First-principles data

[r2SCAN meta-GGA] ScMn6Sn6 (space group P6/mmm): bulk modulus B = 65 GPa